First-principles data

The etch step (*O)3Si(NH2) + H2O(g) → (*O)2Si(NH2)(OH) + *OH (H2O breaking the Si-O back bond) on α-cristobalite SiO<sub>2</sub>(101) with a surface NH<sub>2</sub> density of 4.9 nm⁻² (1.63 nm² cell) was studied in HSE06-D3(BJ)//r²SCAN+rVV10 (remark: r2SCAN+rVV10 missed its lab check on barriers; the surface is metastable, as it has a lower form), where its activation barrier relative to the adsorbed reactants equals 1.75 eV, its saddle-point energy relative to the separated-reactant asymptote equals 1.27 eV and its backward activation energy E<sub>a</sub>,b equals 1.29 eV.
Within r²SCAN+rVV10, yttrium and molybdenum co-doped ZrO<sub>2</sub>, monoclinic P21/c polymorph, 6.25% and 3.12% of cation sites respectively (stress-free, one quasi-random Zr29Y2MoO64 cell) is found to have an effective coordination number of yttrium of 6.7, an average bond length of Y of 2.254 angstrom, an effective coordination number of zirconium of 6.7, an average bond length of Zr of 2.142 angstrom, an effective coordination number of molybdenum of 5.8 and an average bond length of Mo of 1.948 angstrom.
Na on Al's site in Ru2Al3 in I4/mmm (the lowest of the inequivalent sites) was studied in PBEsol on r²SCAN geometries (remark: not checked against measurements), where its heat of solution of sodium (references: bulk Na and bulk Al) equals 3.64 eV.
Within r²SCAN with semicore states, a Zn atom (bonded to 5 O at 1.90 to 2.23 Å) in amorphous In-Ga-Zn oxide (In:Ga:Zn = 10:1:1) (defect-free, quenched sample 5) (remark: such values missed their lab check; a learned potential made the glass) is found to have a C_Q (e²qQ/h) of ⁶⁷Zn of -18.2 MHz.
A Ga atom (bonded to 4 O; 3.93 Å from the defect) at an O vacancy holding one H (charge -1; as H on metal; the missing O was bonded to 2 In and 2 Ga; nearest metals In at 1.6 Å, In at 2.1 Å, Ga at 2.2 Å, Ga at 2.3 Å and Zn at 3.4 Å) in amorphous phase of In-Ga-Zn-O with 2:3:1 cation stoichiometry was studied in r2SCAN (remark: such values missed their lab check; a learned potential made the glass; metals trap two of the electrons, and in HSE06 such forms are almost never as stable as charge +1), where its gallium-71 quadrupolar coupling C_Q equals 20.9 MHz and its EFG asymmetry parameter η equals 0.43.
the reaction Ir(MeCp)(cod)* → Ir(cyclo[CCH2CH2CHCHCH2CH2CH])(MeCp)* + H* on Ir(111) precovered with 3.7 NH per nm² (1.61 nm² cell, cod: 1,5-cyclooctadiene) was studied in harmonic transition-state theory on optB88-vdW//rev-vdW-DF2 (remark: the same calculation in rev-vdW-DF2 missed its lab check on clean surfaces' barriers; the layer has a lower arrangement that the search missed; the search may have missed a lower arrangement of the layer; any barrier to entering the layer is left out; may be too fast, as any rise to the separated fragments isn't counted), where its log10 of the reactive uptake coefficient at 300 °C, excluding site blocking by the layer equals -3.1.
Within HSE06, Si<sub>In</sub>-V<sub>P</sub> in zinc-blende indium phosphide (charge +1, spin 1/2, about Cs symmetry, nucleus: Si with 3 P at 2.28 Å, part of the defect and with the most spin) (remark: the isotropic part lacks core polarization) is found to have a Fermi-contact hyperfine coupling a for silicon-29 of -499 MHz and an anisotropic ²⁹Si hyperfine constant b (A∥ = a + 2b) of -53.2 MHz.
Cleavage along a (100) plane doped with Mg at Mo sites in cubic molybdenum in Im-3m, cubic (2.52 Mg per nm² or 1 per 4 primitive cells of the plane, neutral cell, cut between atomic planes 1.58 Å apart) was studied in r2SCAN (remark: r2SCAN probably overstates the clean faces' magnetism), where its tensile stress across the cleavage plane when rigidly opened by 0.25 Å equals 27.5 GPa, its tensile stress across the cleavage plane when rigidly opened by 0.45 Å equals 36.5 GPa, its tensile stress across the cleavage plane when rigidly opened by 0.61 Å equals 38.2 GPa, its tensile stress across the cleavage plane when rigidly opened by 0.65 Å equals 38.2 GPa, its tensile stress across the cleavage plane when rigidly opened by 0.9 Å equals 35.1 GPa and its tensile stress across the cleavage plane when rigidly opened by 1.4 Å equals 24.2 GPa.
Within HSE06 ΔSCF, an In atom (bonded to 4 O at 1.98 to 2.20 Å; 3.3 Å from the defect's centre; 6.7 Å into the amorphous In3GaZn2O8 from the other interface) at an O vacancy (charge 0; 6.8 Å into the amorphous In3GaZn2O8 from the interface) in a stack of a-Al<sub>2</sub>O<sub>3</sub> on a-In<sub>3</sub>GaZn<sub>2</sub>O<sub>8</sub> (remark: atoms' shifts narrowly missed their lab check; one small model of the interface; includes a wider rearrangement of the stack; atoms move off their sites) is found to have an In 3d BE shift vs. the same atom without the defect of 0.00 eV.
Cleavage on the (111) plane of BeSe in F-43m (cut between atomic planes 2.24 Å apart, with Be outermost on one side and Se on the other) was studied in HSE06 on r²SCAN geometries (remark: not checked against measurements; may depend on the slab's thickness), where its relaxed cleavage energy (sum over both faces, 1×1 cell) equals 3.61 J/m^2.
Within LAK on r²SCAN geometries, an O atom (bonded to 1 In and 3 Zn; 3.67 Å from the defect) at an O vacancy with one H 4.1 Å away (charge +1; as H on metal; the missing O was bonded to 2 Ga and 1 Zn; the metals nearest to the vacant site are Zn at 2.0 Å, Ga at 2.5 Å, Ga at 3.3 Å, In at 3.6 Å and In at 3.7 Å) in a-InGaZnO<sub>4</sub> (low density, 4.75 g/cc) (remark: such values missed their lab check; a learned potential made the glass; includes a lasting rearrangement of the glass) is found to have an oxygen-17 quadrupolar coupling C_Q of -2.91 MHz.
Within rev-vdW-DF2, CoCl<sub>2</sub>_ad on the CoSi(100) facet terminated by both Co and Si and already bearing I adatoms at an areal density of 5.1 nm⁻² (1.17 nm² cell) (remark: the layer rearranges into a higher form than its reference, and a lower one may exist; the search may have missed a lower arrangement of the layer) is found to have a shortest Co-Si distance (adsorbate Co, surface Si) of 2.26 angstrom, a shortest bond from adsorbate Co to surface Co of 2.68 angstrom, a shortest Cl-Co distance (adsorbate Cl, surface Co) of 2.20 angstrom and a d<sub>max</sub>(Co-Cl) within the adsorbate of 2.29 angstrom.
Within r2SCAN, the point defect Al<sub>i</sub> in cubic gallium antimonide (charge +1) is found to have an Al–Ga distance to the 4 nearest Ga neighbors of 2.79 angstrom, an Al–Ga bond-stretching force constant (4 nearest Ga neighbours) of 2.2 eV/Å², an Al–Sb distance to the 6 nearest Sb neighbors of 3.10 angstrom and an Al–Sb bond-stretching force constant (6 nearest Sb neighbours) of 1.1 eV/Å².
outward B diffusion at Al-terminated θ-CuAl<sub>2</sub>(001) (1.4 B atoms/nm², from its most stable site 2.15 to 5 Å deep to that up to 2.15 Å deep) was studied in BEEF-vdW on rescaled rev-vdW-DF2 geometries (remark: not checked against measurements), where its overall energy barrier without zero-point correction equals 0.56 eV.
Within r²SCAN+rVV10, the reaction Ta(NMe2)5 → Ta(NMe2)4* + NMe2* (dissociative adsorption) on clean W(110) (1.13 nm² cell) (remark: not checked against measurements) is found to have a ΔE<sub>rxn</sub> from the separated reactants to the product, at the most favourable site found of -4.71 eV.
Within rev-vdW-DF2//r²SCAN+rVV10, SiMe3Cl adsorbed on bare amorphous Al2O3 (coverage 0.90 per nm², intact) (remark: not checked against measurements; one small patch, and a learned potential made the glass; at best metastable, as a reacted form is lower in r2SCAN+rVV10) is found to have an E<sub>ad</sub> (negative values indicate attraction to the surface) of -0.83 eV.
Within r²SCAN ΔSCF on r²SCAN+rVV10 geometries, a surface Ti atom (bonded to 5 N, and to Si of the adsorbate; level with the adsorbate-free surface's top heavy atom) beside the adsorbed product of the step SiH3(NiPr2) → SiH3* + NiPr2* on TiN(100) (clean surface) (coverage 0.86 per nm²) (remark: its lab check passed, but had no case like this; its calibration, in a metal, may not carry over; the product may have lower forms) is found to have a binding energy of the Ti 2p3/2 photoemission line (zero at the Fermi level, calibrated using one measured line) of 454.90 eV.
Ge–H cleavage of GeH<sub>2</sub>(GeH<sub>3</sub>)-H by NH<sub>2</sub>O⁻ (germanium cluster model, aqueous) (3 further explicit waters, etchant at 1 mol/L, associative path) was studied in ωB97M-V/C-PCM//B3LYP-D4 (remark: this method missed its lab check), where its reactant-complex free energy at 25 °C, referenced to the free reactants equals 35.9 kJ/mol, its Gibbs energy of activation for TS1 measured from the separated reactants (Ge-O formation and H transfer, 25 °C) equals 81.3 kJ/mol, its Gibbs energy change from the separated reactants to the first intermediate (adduct) at 25 °C equals 77.7 kJ/mol, its Gibbs energy of the 2nd intermediate with respect to the infinitely separated reactants at 25 °C (bond ruptured, new group attached to the centre) equals 111.4 kJ/mol, its Gibbs energy ΔG of transition state 3 (hydrogen transfer step) with respect to infinitely separated reactants at 25 °C equals 123.0 kJ/mol and its Gibbs free energy of the product complex relative to the separated reactants at 25 °C equals 18.1 kJ/mol.
Within BEEF-vdW on rev-vdW-DF2 geometries, an ordered monolayer of the alcohol C8H18O (R-OH → RO* + ½ H2, R = octyl) on clean Au(111) (5.49 molecules per nm², 2 per cell) (remark: not checked against measurements; without the herringbone reconstruction) is found to have a per-molecule reaction energy ΔE<sub>r</sub> (from the uncoated surface and gaseous reactant, ΔE<sub>r</sub> < 0 favorable) of 0.79 eV and a work function of the unfunctionalized surface of 5.37 eV.
the first intermediate in the aqueous cleavage of the Si-Si bond of Si(SiH3)(OH)2-SiH3 (a cluster model of silicon) by F⁻ (1 further explicit water, etchant at 1 mol/L, associative path; at this point: adduct) was studied in ωB97M-V/SMD//B3LYP-D4, where its Wiberg bond order between the central Si and the leaving Si equals 0.89, its IAO charge on the central Si atom equals 1.17 e, its IAO atomic charge on the departing Si atom equals 0.28 e and its new-bond Si–F Wiberg index equals 0.39.
a 5-atom Bi cluster on Rh(111) (lowest heaped or upright form) was studied in PBEsol, where its minimum Bi–Bi distance within the cluster equals 3.14 angstrom, its d<sub>min</sub>(Rh_surf) equals 2.62 angstrom, its overall charge state of the cluster from Bader charge analysis equals 1.45 e, its Hirshfeld-partitioned net spin moment on the supported cluster equals 0.0 μB and its E<sub>adh</sub> (vs. isolated cluster at its as-adsorbed geometry, positive if bound) equals 10.64 eV.
V impurity at the Σ5 (210)[001] symmetric tilt grain boundary in face-centered cubic Cu (one solute atom per 0.86 nm²) was studied in RPBE (remark: only its sign in r2SCAN was checked against measurements), where its Rice-Wang change in work of separation per solute atom, solute left in its as-cleaved position (negative if embrittling) equals 0.66 eV.
An O atom (bonded to 1 In and 2 Ga; 2.70 Å from the defect) at an O vacancy with one H 3.9 Å away (charge -1; as H on metal; the missing O was bonded to 2 In and 1 Zn; the metals nearest to the vacant site are Ga at 1.1 Å, Zn at 1.8 Å, Zn at 2.0 Å, In at 3.3 Å and Zn at 3.4 Å) in amorphous In-Ga-Zn oxide (In:Ga:Zn = 3:1:1) was studied in LAK on r²SCAN geometries (remark: such values missed their lab check; a learned potential made the glass; it may ionize in a larger cell; metals trap two of the electrons, and in HSE06 such forms are almost never as stable as charge +1), where its oxygen-17 quadrupolar coupling C_Q equals 5.53 MHz.
Within ωB97X-D3(BJ), the TS for the homogeneous vapor-phase exchange of ligands that converts Pt(CH<sub>2</sub>CHCH<sub>2</sub>)<sub>2</sub> and SiCl(CH<sub>3</sub>)<sub>3</sub> into Pt(CH<sub>2</sub>CHCH<sub>2</sub>)Cl and Si(CH<sub>2</sub>CHCH<sub>2</sub>)(CH<sub>3</sub>)<sub>3</sub> (singlet path, step 1 of 2) is found to have a Si–C separation for the bond created by the reaction of 3.57 angstrom and a MBO(Si–C) for the bond formed during the reaction of 0.00.